| Compound | Space group | System | Theory | E_surf [J/m2] |
|---|---|---|---|---|
| SrNbO3 | Pnma | (100) surface | r2SCAN meta-GGA | 1.5 |